GGA-PBEsol gives Li on the Mg site (next to 8 Mg and 6 Zn) in Mg4Zn3 (No. 148) (1 in 16) a D(E) averaged from about 0.4 eV below to about 0.4 eV above EF of 0.298 states/eV per atom. HSE gives NbNiSi (No. 62) a D(E) averaged from about 0.4 eV below to about 0.4 eV above EF of 0.415 states/eV per atom. optPBE-vdW gives Na on the Pd site in L12 FePd3 (No. 221) (1 in 24) a D(E) averaged from about 0.4 eV below to about 0.4 eV above EF of 1.023 states/eV per atom, a spin polarization ratio near the Fermi energy of -57.85 %, a cell spin magnetic moment of 32.09 μB and a maximum site-projected spin moment of 3.167 μB. GGA-PBEsol predicts that a neutral La vacancy in La2Cu2Ga (C2/m) (35-atom cell) (remark: doubtful: it relaxed to a cell whose proportions differ from the given one's by over 8%) has a D(E) averaged from about 0.4 eV below to about 0.4 eV above EF of 0.806 states/eV per atom. mBEEF gives Mg2Cu (No. 70) a D(E) averaged from about 0.4 eV below to about 0.4 eV above EF of 0.319 states/eV per atom. BEEF-vdW gives a neutral In-on-Sc antisite in MgSc2InN (P4/mmm) (30-atom cell) a D(E) averaged from about 0.4 eV below to about 0.4 eV above EF of 0.279 states/eV per atom. r²SCAN+SOC gives a neutral Rh vacancy in Mg2NbRh4In (P4/mmm) (32-atom cell) a D(E) averaged from about 0.4 eV below to about 0.4 eV above EF of 0.364 states/eV per atom. r²SCAN+rVV10 predicts that Co13Au2Ni12 (No. 139) (far pair) has a D(E) averaged from about 0.4 eV below to about 0.4 eV above EF of 0.857 states/eV per atom, a spin polarization ratio near the Fermi energy of -68.48 %, a cell spin magnetic moment of 32.57 μB and a maximum site-projected spin moment of 1.992 μB. r²SCAN+D3(BJ)-ATM gives Ti on the vanadium site in VRuRhZn (No. 216) (1 in 8) a D(E) averaged from about 0.4 eV below to about 0.4 eV above EF of 0.205 states/eV per atom. GGA-PBEsol predicts that ScBiFe2O6 (No. 146) has a D(E) averaged from about 0.4 eV below to about 0.4 eV above EF of 0.479 states/eV per atom, a spin polarization ratio near the Fermi energy of -92.37 % and a maximum site-projected spin moment of 3.338 μB. r²SCAN+rVV10 predicts that Sr2Pt4NiSi3 (No. 115) has a D(E) averaged from about 0.4 eV below to about 0.4 eV above EF of 0.637 states/eV per atom. GGA-PBEsol gives Sb on the Sn site in antiperovskite Yb3SnO (No. 221) (1 in 8) (remark: doubtful) a D(E) averaged from about 0.4 eV below to about 0.4 eV above EF of 6.188 states/eV per atom.